V2OH2F2 in No. 15 was studied in vdW-DF2 (remark: doubtful: it includes the strain energy of another functional's geometry), where its excess enthalpy over a mechanical mixture of C2/c V2OF4 and C2/c V2OH4 equals -9.451 meV atom⁻¹.